Simulation summary

| formula | symmetry | case | method | result |
|---|---|---|---|---|
| Mg3ZnO4 | Pm-3m | -0.5% uniaxial strain along [110] | GW (G0W0@PBE) | calculated minimum vertical band gap 5.174 eV |
| TiTaCo6 | P4/mmm | +3.6% uniaxial strain along [100] | LDA | cell volume per atom 11 Å³ per atom |